{"formula": "CoSrOSe", "sg": "P6₃mc, #186", "xc": "r2SCAN+rVV10", "bulk modulus [GPa]": 67}
{"formula": "YTe2S", "sg": "Cmcm", "xc": "r2SCAN+D4", "bulk modulus [GPa]": 48}
{"formula": "Fe₂Sr₃O₅", "sg": "Immm, #71", "xc": "r2SCAN", "bulk modulus [GPa]": 110}
{"formula": "Ni₂GeSi", "sg": "P2₁/m, #11", "xc": "r2SCAN", "bulk modulus [GPa]": 163}
{"formula": "InAs", "sg": "P4/nmm", "xc": "r2SCAN+rVV10", "bulk modulus [GPa]": 42, "lab value": "InAs (F-43m): bulk modulus = 57.2 GPa"}
{"formula": "SnPb₃Te₄", "sg": "Pm3̄m, #221", "xc": "r2SCAN+rVV10", "bulk modulus [GPa]": 45}
{"formula": "SnFeAg₂Se₄", "sg": "Pmn2₁, #31", "xc": "r2SCAN", "bulk modulus [GPa]": 51}
{"formula": "Zn₇MgSr₃", "sg": "Cmcm, #63", "xc": "r2SCAN", "bulk modulus [GPa]": 37}